| formula | case | theory | remark | Hf 4f7/2 CLS relative to the substrate component [eV] | Hf 4f7/2 core-level shift excluding final-state screening, relative to the same line of the substrate [eV] | core-hole screening contribution to the Hf 4f7/2 BE shift relative to the substrate signal [eV] |
|---|---|---|---|---|---|---|
| hydroxylated monoclinic HfO2(-111), with 2.3 terminal OH and 2.3 bridging OH per nm² | surface Hf atom (bonded to 7 O; 2.2 Å below the surface's top heavy atom; one of 3 alike) | r2SCAN ΔSCF on r2SCAN+rVV10 geometries | its lab check passed, but had no case like this; less sure for a transition metal in a compound | 0.27 | 0.16 | 0.11 |